Computed values

Nb2 Rh1 V1 [Ama2] by r2SCAN => N(E_F) 0.59 per eV per atom